r2SCAN run on TlSe-type InGaSe2 (I4/mcm), -4.5% biaxial strain in the (100) plane, other dimensions held finished: average distance from each atom to its closest neighbor = 2.562 angstrom, shortest bond length from Se to its first coordination sphere = 2.408 angstrom, longest Se bond length in the first coordination shell = 2.408 angstrom
BLYP run on zinc-blende tin monocarbide, +1.6% strain along [110], no Poisson relaxation (remark: doubtful: the gap is so narrow that the bands may be crossed or inverted) finished: computed direct gap Eg,dir = 0.111 eV